Computed values

Task: estimate the HSE06 ΔSCF on r2SCAN geometries result for an In atom (neighbours O at 2.05, 2.06, 2.13 and 2.39 Å; H at 1.91 Å; nearest metal Zn at 3.17 Å; 1.86 Å from the defect) at an O vacancy holding one H (charge +1; as H on metal; the missing O was bonded to 3 In and 1 Ga; nearest metals In at 1.9 Å, In at 2.1 Å, Ga at 2.4 Å, In at 2.4 Å and Ga at 3.3 Å) in amorphous InGaZnO4 (a-InGaZnO4) (remark: not checked against measurements; a learned potential made the glass; includes a lasting rearrangement of the glass; without the cell's charged background, about 0.2 eV higher per unit of positive charge).
Answer: In 3d core-level binding energy shift relative to the In average in the defect-free film 0.25 eV